Computed values

Task: estimate the DFT (r2SCAN) result for a Zn atom (bonded to 4 O and 1 H; to 4 O without the defect; 1.83 Å from the defect) at an O vacancy holding two H (charge 0; as two H on metals; the missing O was bonded to 4 In; nearest metals In at 2.1 Å, In at 2.3 Å, In at 2.3 Å, In at 2.5 Å and Zn at 3.5 Å) in reduced-density amorphous InGaZnO4 (ρ = 5.53 g cm⁻³) (remark: such values missed their lab check; a learned potential made the glass; the structure isn't a minimum in HSE06).
Answer: ⁶⁷Zn NMR quadrupolar coupling parameter C_Q 23.8 MHz and quadrupolar asymmetry parameter ηQ 0.55

Q: What does r2SCAN ΔSCF on r2SCAN+rVV10 geometries give for an O atom (in C10H10Co2O4; bonded to C; O-C 1.18 Å; one of 2 alike) of reacted dicobalt hexacarbonyl tert-butylacetylene (split into C10H10Co2O4 (on Ir), CO (on Ir and O) and CO2 (with O from the slab, with no bond to the surface)) on O-covered Ir(111) (0.25 ML, fcc sites, 2×2) (coverage 0.98 per nm²) (remark: not checked against measurements; other products may be lower)?
A: The core-level O 1s binding-energy shift (relative to O bonded to C in gaseous CCTBA, after adding the adsorbate-free surface's work function) is -3.28 eV, the initial-state part of the O 1s shift (relative to O bonded to C in gaseous CCTBA, after adding the adsorbate-free surface's work function) is -0.40 eV and the final-state (screening) part of the O 1s shift (relative to O bonded to C in gaseous CCTBA, after adding the adsorbate-free surface's work function) is -2.88 eV.

Q: What does RPBE//rev-vdW-DF2 give for the CH3C(O)2CHC(CH)O* + O* → CH3C(O)2CC(CH)O* + OH* step on the (10-15) surface of Ru?
A: The activation energy Ea (reference: reactants adsorbed separately) is 1.94 eV.

Q: What does DFT (r2SCAN) give for interstitial H in amorphous In-Ga-Zn oxide (In:Ga:Zn = 2:1:1) (charge -1, with H bonded to In at 1.84 Å, Ga at 1.89 Å, and 2.35 Å from the nearest O) (remark: a learned potential made the glass; this method's wavenumbers just missed their lab check)?
A: The highest H vibrational frequency in the harmonic approximation is 1466 cm-1 and the Bader charge of the hydrogen atom is -0.45 e.

Task: estimate the r2SCAN+rVV10 result for an m-Hf0.5Zr0.5O2 (111) slab in vacuum (P21/c, 5 cation layers) (Hf and Zr in alternate planes, with 4 × (O added as a peroxide) on each face per 49 Å² cell) (remark: not checked against measurements).
Answer: ECN of cation layer 1 from the higher-vacuum-level face 7.1, ECN of cation layer 2 from the higher-vacuum-level face 6.7, ECN of cation layer 3 from the higher-vacuum-level face 6.7, ECN of cation layer 4 from the higher-vacuum-level face 6.7 and ECN of cation layer 5 from the higher-vacuum-level face 7.2

Q: What does r2SCAN on HSE06 geometries give for a N vacancy (V_N) in wurtzite GaN [P63mc] (charge +2, spin 1/2, about C3v symmetry, nucleus: Ga with 4 N at 1.93 to 2.00 Å, 5.3 Å from the atom with the most spin, mean of 3 alike) (remark: this charge is never the stable one)?
A: The nuclear quadrupole coupling constant (NQCC) of gallium-69 is 17.0 MHz and the net unpaired spin inside the atomic Voronoi polyhedron is 0.003 electrons.

Q: What does r2SCAN-D4/SMD//B3LYP-D4 give for the aqueous cleavage of the Si-N bond of Si(SiH3)(NH2)2-NHSiH3 (a cluster model of silicon-rich nitride) by HF (3 further explicit waters, etchant at 1 mol/L, associative path) (remark: this method missed its lab check; probably overstates the barrier, as another protonated group would leave first; ωB97M-V's Si-N barriers are far below those from measured etch rates)?
A: The Gibbs energy of activation at 25 °C taken as the largest increase from the reactants or any preceding minimum is 65.2 kJ/mol and the per-bond log10 TST rate (rate in s⁻¹) for 1 M etchant at T = 25 °C is 1.4.

Q: What does PBEsol on HSE06 geometries give for a Ti–H defect pair (Ti_Hf–H_i) in monoclinic HfO2 [P21/c] (charge 0, spin 1/2, about C1 symmetry, nucleus: Hf with 7 O at 2.04 to 2.24 Å, 3.51 Å from the atom with the most spin)?
A: The net unpaired spin inside the atomic Voronoi polyhedron is 0.004 electrons.

Q: What does PBE0-D3(BJ)//ωB97X-D3(BJ) give for the dissociative attachment of a free electron to CClI (gas phase, products CI⁻ and Cl) (remark: not checked against measurements)?
A: The thermochemical threshold Eth(0 K) is 1.64 eV.

Q: What does DD-PBE0 give for F on O's site in amorphous In-Ga-Zn oxide (In:Ga:Zn = 3:1:2) (at an O site originally bonded to In at 2.09 Å, In at 2.10 Å, In at 2.15 Å) (remark: a learned potential made the glass; not checked against measurements; one site in one model; includes a lasting rearrangement of the glass)?
A: The transition level (1+/1-) below Ec is -0.33 eV.

Task: estimate the transition-state theory with Eckart tunneling on CCSD(T)//ωB97X-D3(BJ) result for the AlH(CH2)(CH3) + H2 abstraction channel of the gas-phase H + AlH(CH3)2 reaction (remark: this method's rates of abstraction were about tenfold off measurements).
Answer: base-10 logarithm of the limiting high-pressure rate constant k∞ in cm³ molecule⁻¹ s⁻¹ at 100 °C -14.5, base-10 logarithm of the limiting high-pressure rate constant k∞ in cm³ molecule⁻¹ s⁻¹ at 200 °C -13.7, base-10 logarithm of the limiting high-pressure rate constant k∞ in cm³ molecule⁻¹ s⁻¹ at 300 °C -13.2 and base-10 logarithm of the limiting high-pressure rate constant k∞ in cm³ molecule⁻¹ s⁻¹ at 400 °C -12.7

Q: What does HSE06 on r2SCAN geometries give for an In atom (bonded to 6 O at 2.13 to 2.41 Å) in a-InGaZnO (In:Ga:Zn = 10:1:1) (defect-free, quenched sample 3) (remark: such values missed their lab check, which had only other elements; a learned potential made the glass; the sign means little, as η is near 1)?
A: The indium-115 quadrupolar coupling C_Q is 80 MHz.

Task: estimate the r2SCAN+rVV10 result for a single Y adatom on freestanding graphene with a trivacancy (V3) (remark: not checked against measurements; leaving the opening costs more).
Answer: activation energy for penetration of the sheet from the site where it lands 0.68 eV

Q: What does DFT (r2SCAN) give for an O atom (bonded to 3 In; 3.08 Å from the defect) at an O vacancy holding one H (charge -1; as H on metal; the missing O was bonded to 3 In; nearest metals In at 1.4 Å, In at 1.9 Å, In at 2.3 Å, In at 3.1 Å and In at 3.8 Å) in In2O3 in the amorphous state (remark: such values missed their lab check; a learned potential made the glass; metals trap two of the electrons, and in HSE06 such forms are almost never as stable as charge +1)?
A: The NQCC C_Q for ¹⁷O is 3.77 MHz and the quadrupolar asymmetry parameter ηQ is 0.51.

Task: estimate the r2SCAN+rVV10 result for the reaction Si-O + H2S → Si-SH + H-O of one molecule with one Si-O bond in SiO2 in the amorphous state (at one 1.64 Å bond picked for a low product, with the attacked Si bonded to 4 O, and the leaving O to 2 Si at an angle of 128° to the bond) (remark: not checked against measurements; a learned potential made the glass).
Answer: energy of the molecular precursor state relative to the gas-phase molecule plus the empty glass -0.40 eV

Q: What does ωB97M(2)//PBE0-D3(BJ) give for gaseous RuO2?
A: The S–T gap (positive when the singlet is lower) is 51.3 kJ/mol.

Q: What does r2SCAN-D4//ωB97X-D3(BJ) give for the gas-phase dissociative ionization e⁻ + SiMe2(NH2) → SiMe2⁺ + NH2 + 2 e⁻ (remark: not checked against measurements)?
A: The thermochemical threshold Eth(0 K) is 11.07 eV.

Q: What does r2SCAN+rVV10 give for I41/amd TiO2 (anatase) as a freestanding (101) slab 4 cation layers thick (2×1 cell, with 2 × (O replaced by 2 F) on each face per 39 Å² cell) (remark: not checked against measurements)?
A: The cation interlayer distance d_1,2, counted from the surface and averaged over the two sides of the slab is 3.535 Å and the cation interlayer distance d_2,3, counted from the surface and averaged over the two sides of the slab is 3.524 Å.

Q: What does DFT-LDA give for wurtzite Al0.75Sc0.25N with Zn on 8.33% of the cation sites and Si on 8.33% of the cation sites (stress-free, one quasi-random Al28Sc12Si4Zn4N48 cell, uniform polarization reversal through the layered hexagonal structure) (remark: not checked against measurements)?
A: The ΔEsw (switching barrier) is 112.0 meV per formula unit, the reaction energy of polarization switching, E_final − E_initial, without dopant rearrangement is 8.0 meV per formula unit and the ½ΔP on switching, c-axis component is 117.7 μC/cm².

Task: estimate the r2SCAN with spin–orbit coupling + Boltzmann transport with a constant mean free path result for hexagonal Sn4Au3Li [P63mc] (r2SCAN structure) (remark: the same calculation in r2SCAN missed its lab check; so anisotropic that a polycrystal's value can lie far from the mean).
Answer: low-field ordinary Hall constant at 295 K for a field applied along the a direction (positive if hole-like) 0.323 ×10⁻¹⁰ m³/C, RH (ordinary, B → 0, B ∥ c, T = 295 K, negative if electron-like) 5.50 ×10⁻¹⁰ m³/C and direction-averaged initial slope dρ_H/dB of the ordinary Hall resistivity at 295 K (negative if electron-like) 2.05 ×10⁻¹⁰ m³/C

Task: estimate the DD-PBE0 result for interstitial H in amorphous In-Ga oxide (In:Ga = 1:1) (180-atom sample no. 5, Fermi level at the conduction band minimum, against ½H2) (remark: a learned potential made the glass; the activation energy is too high, to judge by measurements).
Answer: formation plus migration energy for long-range diffusion, from the lowest-energy site, charge state +1 0.77 eV

Q: What does ωB97X-D3(BJ) give for the gas-phase insertion SiH2Cl2 + SiF2 → SiH2ClSiClF2?
A: The entropy of reaction at 298 K and 1 bar is -154.2 J/(mol K) and the zero-point energy correction to the reaction enthalpy is 6.2 kJ/mol.

Task: estimate the r2SCAN with spin–orbit coupling + Boltzmann transport with a constant mean free path result for Zr3AlN [Cmcm] (r2SCAN structure, axes a < c < b) (remark: the same calculation in r2SCAN missed its lab check; so anisotropic that a polycrystal's value can lie far from the mean).
Answer: apparent carrier concentration from the magnitude of the mean Hall coefficient at 295 K 1.43 ×10²² cm⁻³ and μH(295 K) per nm of mean free path 2.75 cm² V⁻¹ s⁻¹

Q: What does r2SCAN + T-matrix and Boltzmann transport give for an Au interstitial defect (Au_i) in 3C-SiC [F-43m] (charge +1, no free-carrier scattering, 1e20 defects/cm³) (remark: this method missed its lab check on dopants that give free carriers; the defect's scattering is probably a little low)?
A: The reduction in lattice thermal conductivity at 300 K is 74 % and the extra thermal resistivity at T = 300 K is 5.7 m K/kW.